Compound	Symmetry	Functional	Bandgap calculated with the HSE06 hybrid functional [eV]	experiment
CoLi2NiO4	P2/m	HSE06	1.63	-
Bi2HNa5	Amm2	HSE06	0.32	-
Ag2Hg9I8Sb4	P-4	HSE06	1.40	-
RhSe3	C2/m	HSE06	0.00	RhSe3 (defect pyrite, trigonally distorted, R-3): optical gap = 0.7 eV (polycrystal, n-type, composition approximate (Rh2/3Se2))